formula	case	method	remark	result
clean (111) surface of iridium	C atom (bonded to H, 2 C and Ru; one of 6 alike) of intact adsorbed RuCp2, at a coverage of 0.98/nm²	r²SCAN ΔSCF on r²SCAN+rVV10 geometries	not checked against measurements; partly dissociated, with a bond stretched by over 18%; at best metastable, as a reacted form is lower	core-level C 1s binding-energy shift (relative to C bonded to H, 2 C and Ru in gaseous RuCp2, after adding the adsorbate-free surface's work function) -0.21 eV; initial-state part of the C 1s shift (relative to C bonded to H, 2 C and Ru in gaseous RuCp2, after adding the adsorbate-free surface's work function) 1.96 eV; final-state (screening) part of the C 1s shift (relative to C bonded to H, 2 C and Ru in gaseous RuCp2, after adding the adsorbate-free surface's work function) -2.17 eV
amorphous HfO2 with 6.7 OH per nm²	C atom (bonded to 2 H, N and C; one of 2 alike) of intact adsorbed trimethyl(pyrrolidino)silane, coverage 0.84 per nm²	PBEsol ΔSCF on r²SCAN+rVV10 geometries	not checked against measurements; one small patch, and a learned potential made the glass	core-level C 1s binding-energy shift (relative to C bonded to 2 H, N and C in gaseous SiMe3(NC4H8)) -1.19 eV